Computed values

According to HSE06+D3(BJ)//r²SCAN+rVV10, W_4 on one layer of hexagonal BN (h-BN) (lowest form found, unreacted with the surface) (remark: the same calculation in r2SCAN+rVV10 missed its lab check; the flat form isn't level) has a per-atom dissociation energy of the supported cluster into isolated adatoms of 3.07 eV, an E_bind per atom, free-atom reference (positive = stable) of 3.51 eV and an E_frag (2 + 2 atoms, fragments adsorbed) of 5.34 eV.
According to r²SCAN+rVV10 with PBEsol's Born charges and ε∞, TiO₂ (structure type: anatase) ((001) film clamped to the lattice of SrRuO3, space group P41212, the ideal anatase cell's axes a ≤ b, single domain at 0 K and fixed strain) (remark: this method missed its lab check) has a large-signal out-of-plane permittivity over ±1 MV/cm of 50.8, an out-of-plane polarization change ΔP⊥ under an applied field of 1 MV/cm of 4.41 μC/cm² and a stored energy density at an out-of-plane field of 1 MV/cm of 2.16 J/cm³.
At the DFT (r2SCAN) level, an In atom (neighbours O at 2.11, 2.12, 2.13 and 2.23 Å; nearest metal Ga at 3.09 Å; 1.96 Å from the defect) with the most spin in its sphere at an O vacancy (charge +1; the missing O was bonded to 1 In, 2 Ga and 1 Zn; nearest metals In at 2.0 Å, Ga at 2.0 Å, Zn at 2.5 Å, Ga at 2.5 Å and Ga at 3.5 Å) in amorphous In-Ga-Zn oxide (In:Ga:Zn = 3:2:1) (remark: not checked against measurements; a learned potential made the glass; this method's Ga and In couplings were 30 to 70% too small in two measured radicals; the isotropic part lacks core polarization; this form is never the stable one in HSE06) shows an isotropic part of the ¹¹⁵In hyperfine tensor of 1672 MHz, an A_min(¹¹⁵In) (hyperfine principal value of smallest magnitude) of 1592 MHz, a middle eigenvalue of the In-115 hyperfine matrix (ordered by magnitude) of 1593 MHz and a principal value of A(¹¹⁵In) with the largest magnitude of 1830 MHz.
At the rev-vdW-DF2 on r²SCAN+rVV10 geometries level, Re (single atom) / free-standing pristine 1L 1H-MoS₂ (remark: the same calculation in r2SCAN+rVV10 missed its lab check; a second code binds it more weakly; a lower state that displaces an atom of the sheet isn't counted) shows a binding energy at the global-minimum site with respect to the free atom, positive if bound of 2.83 eV.
At the RPBE ΔSCF on r²SCAN+rVV10 geometries level, bare IrO2(110) (remark: its lab check passed, but had no case like this; the thin slab distorts) shows an O 1s XPS peak position in the bulk (interior line, binding energy from the Fermi level, calibrated to one measured peak) of 530.30 eV.
At the RPBE level, the vacancy-mediated Al self-diffusion jump in tantalum trialuminide (Al₃Ta) in I4/mmm (2.71 Å jump with fractional vector -0.5, -0.5, 0, from the 4d Al site to an equivalent one, D022 structure) (remark: not checked against measurements) shows an energy barrier Eb of 0.55 eV.
At the r²SCAN+rVV10//rev-vdW-DF2 level, SiClI₂* → SiClI* + I* on the Si-terminated NbSi₂(10-12) surface (remark: the same calculation in rev-vdW-DF2 missed its lab check) shows an energy barrier for the surface reaction from the adsorbed initial state of 0.07 eV.
According to optB88-vdW//r²SCAN+rVV10, tetrakis(dimethylamido)hafnium adsorbed on a full inhibitor layer of bis(dimethylamino)dimethylsilane (bound by SiMe2(NMe2)2 → SiC4H12N* + C2H6N*; 1.1 per nm²) on clean TiN(100) (1.78 nm² cell) (remark: not checked against measurements) has a molecular adsorption energy, E(surface + molecule) − E(surface) − E(molecule) of -1.00 eV.
At the r²SCAN+rVV10 level, the reaction O-H* + HfCl4 → O-HfCl3* + HCl at a full inhibitor layer of butanethiol (bound by BuSH + OH* → C4H9S* + H2O; 4.1 per nm²), less one molecule per cell, on amorphous MoO₃ with an OH density of 4.1 nm⁻², as a model of native Mo oxide (1.46 nm² cell) (remark: not checked against measurements; one patch of a glass that a learned potential made; the separated products may be too high) shows an overall energy change of reaction from isolated reactants to isolated products of -0.15 eV.
At the transition-state theory on HSE06-D3(BJ)//r²SCAN+rVV10 level, bis(ethylcyclopentadienyl)ruthenium adsorbed on a full inhibitor layer of hexafluoroacetylacetone (enol) (bound by Hhfac + NH2* → C5HO2F6* + NH3; 1.7 per nm²), less one molecule per cell, on amorphous Si3N4 with 4.3 NH2 and 4.3 NH per nm² (1.16 nm² cell, gas at 10 Pa) (remark: not checked against measurements; one patch of a glass that a learned potential made; the slab has a lower form; with estimated vibrations) shows a lg θeq for molecular adsorption at 250 °C, with no reactions considered of -3.0.
At the HSE06 (partly with r²SCAN force constants) + T-matrix and Boltzmann transport level, As on Al's site in wurtzite AlN in P63mc (charge +2, no free-carrier scattering, 1e20 defects/cm³, averaged over directions) (remark: the same calculation in r2SCAN missed its lab check on dopants that give free carriers; the defect's scattering is probably a little low) shows a phononic thermal conductivity kph at 200 K of 276 W m⁻¹ K⁻¹, a phononic thermal conductivity kph at 400 K of 136 W m⁻¹ K⁻¹ and a phononic thermal conductivity kph at 600 K of 93.4 W m⁻¹ K⁻¹.
According to HSE06 ΔSCF on r²SCAN geometries, a Ga atom (neighbours O at 1.82, 1.84, 1.86 and 1.89 Å; nearest metal Zn at 2.87 Å; 2.94 Å from the defect) at interstitial H (charge +1; as a hydroxyl; nearest metals Ga at 2.4 Å, Ga at 2.7 Å, In at 2.7 Å, Zn at 2.8 Å and Ga at 2.9 Å) in a-In–Ga–Zn–O with cation ratio In:Ga:Zn = 2:3:1 (remark: not checked against measurements; a learned potential made the glass; without the cell's charged background, about 0.2 eV higher per unit of positive charge) has a Ga 2p core-level binding energy shift relative to the Ga average in the defect-free film of -0.08 eV.
According to optB88-vdW//rev-vdW-DF2, H transfer to the surface, AlH₂(N(CH₃)₃)* → AlH(N(CH₃)₃)* + H*, on Rh(111) (remark: this method puts whole depositions too far uphill) has a ΔEr (each adsorbed species calculated separately) of -0.04 eV.
At the r²SCAN-D4//PBE0-D3(BJ) level, the gas-phase reaction [In(OEt)3]2 → 2 In(OEt)3 (remark: not checked against measurements) shows a reaction enthalpy for dissociation at 298 K of 224.9 kJ mol⁻¹.
According to hybrid DFT (HSE06), a Sn–C defect pair (Sn_Si–Cᵢ) in c-silicon (in its lowest form at each charge) (remark: a charge isn't stable at this strain) has a (0/-1) transition level above the valence band maximum under -2% biaxial (001) in-plane strain, for the lowest-energy orientation of 0.904 eV and a (0/-1) transition level above the valence band maximum under +2% biaxial (001) in-plane strain, for the lowest-energy orientation of 0.906 eV.
At the PBEsol on rescaled r²SCAN geometries level, interstitial C in Pt in Fm-3m (most stable site, C next to 4 Pt, C taken from diamond) (remark: the same calculation in r2SCAN missed its lab check on heats of solution; run without spin, though r2SCAN would give the crystal moments) shows an E_sol (no ZPE) of 1.91 eV.